First-principles data

PBEsol gives NiMn2Cr(110) (space group P4/mmm, tetragonal) (6.1 Å thick) (remark: doubtful) a net magnetization of 1.05 Bohr magnetons per atom.
PBEsol gives Ni_In in CuAl2-type In2Ag (1 of 16 replaced) an energy of substitution of 0.76 eV.
HSE06 predicts that Cu2C2N2SeS (space group Pm) has a cell volume per atom of 19.2 Å³/atom.
PBEsol gives CoCu2Sr2O2Se2(100) (space group I4/mmm, tetragonal) (7.8 Å thick) a net magnetization of 0.25 Bohr magnetons per atom.